Simulation summary

We ran PBE+D3(BJ) on ScAsSe2Te2 (P-6m2) and found that its crystal density is 5.934 g/cm^3, its mean nearest-neighbor separation is 2.787 Å, its lattice parameter a is 3.769 Å, its cell parameter along the c axis is 12.12 Å and its average distance from the As site to its 6 nearest neighbors is 2.896 Å.
We ran PBE on TaCoAl (Cmmm, no. 65) (at a pressure of 3 GPa) and found that its mean density of states in a window of roughly ±0.2 eV centred on EF is 0.800 states/eV per atom.
We ran r²SCAN on zinc-blende SiGe and found that its Voigt–Reuss–Hill shear modulus is 63.09 GPa, its polycrystalline Young's modulus (Hill) is 152.2 GPa, its structural energy difference relative to the P3m1 form is 2.83 meV/atom, its ν_VRH is 0.206 and its HV (empirical estimate) is 9.526 GPa.
We ran PBE on cubic perovskite rubidium zinc fluoride (Pm-3m, no. 221) (+0.5% biaxial strain parallel to (111)) (remark: doubtful) and found that its harmonic average of the effective mass of holes over crystal directions is 1.174 m_0.
When WMoS2Se2 (Pm, no. 6) (-1.5% biaxial strain parallel to (001)) is calculated with GLLB-SC, the harmonic average of the effective mass of holes over crystal directions is 0.870 m_0.
When Fe3CoB2 (Fmm2, no. 42) is calculated with r²SCAN, the mean density of states in a window of roughly ±0.2 eV centred on EF is 0.532 states/eV per atom, the spin polarization near the Fermi level is -57.95 % and the max. atomic spin moment ms is 2.497 Bohr magnetons.
We ran GFN1-xTB (tight binding) on zinc-blende gallium arsenide (F-43m, no. 216) (+2.4% biaxial strain in (110), no Poisson relaxation) and found that its E(ε) − E(0) is 10.92 meV/atom and its average in-plane stress (tensile positive) is 2.863 GPa.
When Ti4MoN5 (R-3m, no. 166) is calculated with PBEsol, the ΔEf is -1.64 eV atom⁻¹.